Calculated properties

Task: estimate the PBEsol ΔSCF on r²SCAN+rVV10 geometries result for a C atom (in C9H17N2Zr; bonded to 3 H and N; one of 4 alike) of the adsorbed product of the step O-H* + ZrCp(NMe2)3 → O-Zr(C5H5)(NMe2)2* + HNMe2 on hydroxylated monoclinic HfO2(-111), with 2.3 terminal OH, 2.3 bridging OH and 2.3 H2O per nm² (coverage 0.76 per nm²) (remark: not checked against measurements; the product may have lower forms).
Answer: XPS chemical shift of C 1s relative to carbon bonded to 3 H and N in gaseous cyclopentadienyl tris(dimethylamino)zirconium -0.80 eV

Task: estimate the HSE06 ΔSCF on r²SCAN+rVV10 geometries result for a C atom (in C13H17HfO4; bonded to H, 2 C and Hf; C-C 1.41 to 1.42 Å, C-Hf 2.53 Å; one of 4 alike) of the adsorbed product of the step O-Hf(MeCp)2(OMe)* + O3 → O-Hf(MeCp)(OMe)(MeCpO3)* (earlier: Hf(MeCp)2Me(OMe) binds at O-H and loses Me as CH4) on α-cristobalite SiO2(101) with 4.9 single silanols per nm² (coverage 0.61 per nm²) (remark: not checked against measurements; the product may have lower forms).
Answer: core-level C 1s binding-energy shift (relative to C bonded to H, 2 C and Hf in gaseous Hf(MeCp)2Me(OMe), a mean over 4 such atoms) 0.56 eV